DFT results

Crystal & System & Method & Remark & Result \\
\hline
the aqueous reaction H2O + In(OH)2(SbH2)(H2O) → In(OH)3(H2O) + SbH3 & undissociated molecules at 1 mol/L in pure water, no explicit solvent & r2SCAN-D4/SMD//B3LYP-D4 & checked against only a few measurements & reaction free energy at 25 °C 56.3 kJ/mol \\
Pca2_1 Hf$_{0.5}$Zr$_{0.5}$O$_2$ (001) slab in vacuum (12 cation layers) & polar axis c, Hf and Zr in alternate planes, with 1 × (F⁻ added on the positive face and O replaced by F on the negative face) per 26 Å² cell & one-shot HSE06 on r2SCAN+rVV10 orbitals and geometries & not checked against measurements; the k-mesh can miss a band edge & ionisation energy of the positively polarised face 7.61 eV; ionisation potential at the negatively polarised face 8.07 eV; electron affinity of the positive polar surface 2.26 eV; electron affinity of the negative polar surface 2.72 eV; computed bandgap energy (counting any surface states) 5.34 eV \\
rutile SnO$_2$ & missing oxygen atom, charge +1, spin 1/2, about C2v symmetry, nucleus: Sn with 6 O at 2.05 to 2.12 Å, 3.71 Å from the atom with the most spin & PBEsol on HSE06 geometries & the isotropic part lacks core polarization & isotropic component of the tin-119 hyperfine tensor -721 MHz; ¹¹⁹Sn dipolar hyperfine coupling T (A∥ = a$_{iso}$ + 2T) -9.83 MHz \\
parallel-stacked bilayer H-MoTe$_2$ (AbA BcB) & at +2% biaxial strain, sites lettered from the bottom, anions in capitals & rev-vdW-DF2 with spin-orbit coupling & not checked against measurements & VBM at Γ relative to the vacuum level above -4.924 eV; proportion of the valence-band-edge state localised in layer 1 from the bottom 46 %; proportion of the valence-band-edge state localised in layer 2 from the bottom 54 %; conduction band minimum at K relative to the top vacuum level -4.257 eV; contribution of layer 1 from the bottom to the conduction band minimum 100 %; contribution of layer 2 from the bottom to the conduction band minimum 0.00 % \\